First-principles data

Ag6O8SSi [I4_1/amd] was studied in r2SCAN (remark: may be too low, without LO-TO splitting), where its maximum phonon frequency equals 1094 1/cm.

MgSe (magnesium selenide) [P6_3/m] (at 300 K) was studied in r²SCAN+rVV10, where its cutoff frequency for 50% of the phonon heat transport in 100 nm grains equals 51 1/cm and its cutoff frequency for 90% of the phonon heat transport in 100 nm grains equals 136 1/cm.

Within r²SCAN + spin-orbit coupling, conduction-band electrons in cubic cadmium fluoride is found to have a Seebeck coefficient at 300 K and a carrier concentration of 1e+18 cm⁻³ of -378 μV K⁻¹, a Seebeck coefficient at 300 K and a carrier concentration of 1e+19 cm⁻³ of -189 μV K⁻¹ and a Seebeck coefficient at 300 K and a carrier concentration of 1e+20 cm⁻³ of -56 μV K⁻¹.

Conduction-band electrons in B3Ba4N6Na [Im-3m] was studied in r²SCAN + spin-orbit coupling, where its Seebeck coefficient at 900 K and a carrier concentration of 1e+18 cm⁻³ equals -708 μV K⁻¹, its Seebeck coefficient at 900 K and a carrier concentration of 1e+19 cm⁻³ equals -510 μV K⁻¹, its Seebeck coefficient at 900 K and a carrier concentration of 1e+20 cm⁻³ equals -317 μV K⁻¹ and its Seebeck coefficient at 900 K and a carrier concentration of 1e+21 cm⁻³ equals -150 μV K⁻¹.

CsS4Sb2 [P-1] was studied in HSE06 + spin-orbit coupling, where its undoped Seebeck coefficient at 900 K equals -424 μV K⁻¹.

Within r2SCAN, SrMgGe (strontium magnesium germanide) [P4/nmm] (at 300 K) is found to have a median mean free path of heat-carrying phonons of 20 nm, a median v_g of heat-carrying phonons of 2.3 km/s and a median lifetime of the phonons responsible for heat conduction of 8.9 ps.

Holes in ScIr3Si7 [R-3c] was studied in HSE06 + spin-orbit coupling, where its Seebeck coefficient at 600 K and a carrier concentration of 1e+18 cm⁻³ equals -33 μV K⁻¹, its Seebeck coefficient at 600 K and a carrier concentration of 1e+19 cm⁻³ equals -18 μV K⁻¹ and its Seebeck coefficient at 600 K and a carrier concentration of 1e+20 cm⁻³ equals 62 μV K⁻¹.

Within HSE06, RbErS2 (rubidium erbium sulfide) [R-3m] is found to have a high-frequency dielectric constant of 4.36, a refractive index of 2.09, an optical anisotropy Δn of 0.182, a sub-gap reflectivity R of 0.124 and an optical polarizability of 13.3 Å³ per formula unit.

Within r²SCAN+rVV10, Mn2PS6 [P-31m] (remark: without LO-TO splitting) is found to have a top zone-centre optical mode of 432 1/cm.

Within HSE06 + spin-orbit coupling, holes in In2AlP3 [I-4m2] is found to have a Seebeck coefficient at 600 K and a carrier concentration of 1e+18 cm⁻³ of 595 μV K⁻¹, a Seebeck coefficient at 600 K and a carrier concentration of 1e+19 cm⁻³ of 398 μV K⁻¹, a Seebeck coefficient at 600 K and a carrier concentration of 1e+20 cm⁻³ of 218 μV K⁻¹ and a Seebeck coefficient at 600 K and a carrier concentration of 1e+21 cm⁻³ of 92 μV K⁻¹.

MnSc2O4 [Fd-3m] was studied in r²SCAN+U and HSE06, where its vibrational frequency with the highest IR intensity equals 323 1/cm, its infrared intensity I_IR of the strongest IR-active phonon equals 4961 km/mol, its total intensity of the IR-active modes equals 6403 km/mol and its ω_LO,max equals 684 1/cm.

LaTaN3 [Cm] was studied in r2SCAN (remark: signs depend on the cell's orientation), where its electro-optical coefficient r13 equals 0.98 pm/V, its electro-optical coefficient r42 equals -0.20 pm/V, its electro-optical coefficient r23 equals 0.01 pm/V and its electro-optical coefficient r33 equals 0.00 pm/V.

Within r2SCAN, BaZn2(AsO4)2 [R-3] (at 600 K) is found to have a phonon thermal conductivity of 1.3 W/m-K, a k_L (no isotope scattering) of 1.3 W/m-K, a lattice thermal conductivity at a crystallite size of 100 nm of 1.2 W/m-K, a lattice thermal diffusivity α_L of 0.45 mm²/s, a heat capacity at constant volume (C_v) of 2.90 MJ/(m³ K) and a heat-capacity-weighted anharmonic phonon linewidth as a percentage of frequency of 7.1.

P-type carriers in Ca2V2O7 (calcium pyrovanadate) [C2/m] was studied in r²SCAN + spin-orbit coupling, where its Seebeck coefficient at 900 K and a carrier concentration of 1e+18 cm⁻³ equals 862 μV K⁻¹, its Seebeck coefficient at 900 K and a carrier concentration of 1e+19 cm⁻³ equals 663 μV K⁻¹, its Seebeck coefficient at 900 K and a carrier concentration of 1e+20 cm⁻³ equals 465 μV K⁻¹ and its Seebeck coefficient at 900 K and a carrier concentration of 1e+21 cm⁻³ equals 268 μV K⁻¹.

Within r2SCAN, O7P2Se [Pa-3] (remark: has imaginary modes) is found to have a high-frequency dielectric constant of 3.63, a refractive index of 1.90, an optical anisotropy Δn of 0.000, a sub-gap reflectivity R of 0.097, an optical polarizability of 15.1 Å³ per formula unit and an ω_LO,max of 1218 1/cm.

Within r2SCAN, PtS2 (platinum disulfide) [Fd-3m] is found to have a closest Pt–S contact distance of 2.39 Å.

Within HSE06 + spin-orbit coupling, p-type carriers in Bi2TiO5 (bismuth titanium oxide) [Pnma] is found to have a Seebeck coefficient at 600 K and a carrier concentration of 1e+18 cm⁻³ of 729 μV K⁻¹, a Seebeck coefficient at 600 K and a carrier concentration of 1e+19 cm⁻³ of 531 μV K⁻¹, a Seebeck coefficient at 600 K and a carrier concentration of 1e+20 cm⁻³ of 334 μV K⁻¹ and a Seebeck coefficient at 600 K and a carrier concentration of 1e+21 cm⁻³ of 148 μV K⁻¹.

B2BiFeO6 [R-3] was studied in r²SCAN+U and HSE06, where its high-frequency dielectric constant equals 4.44, its ε_0 − ε_∞ equals 16.5, its refractive index equals 2.11, its optical anisotropy Δn equals 0.085, its sub-gap reflectivity R equals 0.127 and its optical polarizability equals 13.8 Å³ per formula unit.

Ba3CaGe2 (barium calcium germanide) [Ibam] was studied in HSE06 + spin-orbit coupling, where its intrinsic carrier concentration n_i at T = 300 K equals 9.6e+15 cm^-3, its intrinsic carrier concentration n_i at T = 600 K equals 8.3e+17 cm^-3 and its intrinsic carrier concentration n_i at T = 900 K equals 5.7e+18 cm^-3.

La2AgAlTe5 (lanthanum silver aluminum telluride) [Cmc2_1] was studied in r²SCAN+rVV10 (remark: without LO-TO splitting), where its top zone-centre optical mode equals 355 1/cm.

Within r²SCAN+rVV10, K2LaCl5 (potassium lanthanum chloride) [Pnma] (at 300 K) is found to have a 50% thermal conductivity accumulation frequency of 32 1/cm and a 90% thermal conductivity accumulation frequency of 98 1/cm.

Within r2SCAN, SnMoO4 (tin molybdenum oxide) [I4_1md] (at 600 K) is found to have a size of cubic forces relative to harmonic forces in per cent for classical thermal motion of 20, a percentage contribution of four-phonon processes to the scattering of heat-carrying phonons of 5 and a wave-like tunneling share of κ_L in percent of 5.

Within r²SCAN+rVV10, SrInAs (strontium indium arsenide) [Pnma] is found to have an rms atomic displacement of strontium per Cartesian direction at 298 K of 0.111 Å, an rms atomic displacement of indium per Cartesian direction at 298 K of 0.111 Å and an rms atomic displacement of arsenic per Cartesian direction at 298 K of 0.110 Å.

Y3InS6 (yttrium indium sulfide) [Pnnm] was studied in r2SCAN, where its yttrium phonon band centre equals 141 1/cm, its indium phonon band centre equals 122 1/cm and its sulfur phonon band centre equals 235 1/cm.